r2SCAN shifted to the HSE06 gap predicts that Sr(N3)Cl (P21/m) has a n(0) of 1.86, an electronic dielectric constant of 3.45, a n at 589 nm of 1.90, a static electronic birefringence of 0.577, an optical birefringence at 589 nm of 0.633 and an Abbe no. of 31.